First-principles data

Task: estimate the rev-vdW-DF2 result for trigonal ordered W$_{0.5}$Mo$_{0.5}$Se$_2$ (space group P$\bar{3}$m1, no. 164).
Answer: conduction-band effective mass 0.57 m₀

Task: estimate the r²SCAN result for orthorhombic Ga$_5$NP$_3$As (space group Imm2, no. 44).
Answer: conduction-band effective mass 0.12 m₀

Q: What does GGA-PBEsol give for rutile TiO$_2$ (remark: doubtful)?
A: The conduction-band effective mass is 0.85 m₀.
Measurements on TiO2 (anatase, I41/amd) find an electron mass of 1 m_e (approximate).

Task: estimate the r²SCAN result for monoclinic ordered Hf$_{0.5}$Ti$_{0.5}$O$_2$ (space group P2$_1$/m, no. 11) (remark: doubtful).
Answer: conduction-band effective mass 2.75 m₀

Task: estimate the GGA-PBE result for monoclinic Sr$_2$ZrSnO$_6$ (space group C2/m, no. 12).
Answer: conduction-band effective mass 0.49 m₀

Q: What does DFT-LDA give for tetragonal MgLaYO$_4$ (space group I4mm, no. 107)?
A: The conduction-band effective mass is 0.55 m₀.

Task: estimate the DFT-LDA result for hexagonal LiCaP (space group P$\bar{6}$2m, no. 189) (under biaxial strain of +2% in the (0001) plane).
Answer: conduction-band effective mass 0.36 m₀

Task: estimate the GGA-PBEsol result for monoclinic Ga$_3$PAs$_2$ (space group Cc, no. 9).
Answer: conduction-band effective mass 0.05 m₀

Q: What does GGA-PBEsol give for HfZr2TiO8 (space group Pm) (+0.5% uniaxial strain along [001])?
A: The conduction-band effective mass is 1.16 m₀.

Q: What does GGA-PBEsol give for trigonal GaB$_2$N$_2$P (space group P3m1, no. 156) (10 GPa)?
A: The conduction-band effective mass is 0.39 m₀.

Task: estimate the GGA-PBEsol result for rhombohedral YLuO$_3$ (space group R$\bar{3}$c, no. 167).
Answer: conduction-band effective mass 0.46 m₀

Q: What does LAK give for rhombohedral HfGeO$_4$ (space group R$\bar{3}$m, no. 166)?
A: The conduction-band effective mass is 0.40 m₀.